Formula; Space group; Case; Theory; Substitution energy [eV]
Ga6Ti; P63/mmc; Sc_Ti, on 1 of 6 sublattice sites; DFT (PBEsol); -0.38
Ti8C5; R-3m; Ta substituting for Ti (3-fold site), 1 in 16; DFT (PBEsol); 0.22
CrNbP; P31m; As_P (next to 6 Cr and 3 Nb), on 1 of 9 sublattice sites; PET-OMat-S (machine-learned potential); 1.30
ZrTiFe2Ir2Al2; P-4m2; Zn substituting for Fe, 1 in 8; DFT (r2SCAN); 0.18
Nb2TaN3; Imm2; C_N (site 4 of 4), on 1 of 12 sublattice sites; DFT (r2SCAN); 1.83
NbSrNO2; P4mm; Y_Sr, on 1 of 8 sublattice sites; r2SCAN+SOC; -0.23
AuLa5; P4/mmm; Zr_La (next to 12 La), on 1 of 20 sublattice sites; MS0; 0.44
SnCu2; P4/nmm; As_Sn, on 1 of 8 sublattice sites; PET-OMat-S (machine-learned potential); 0.24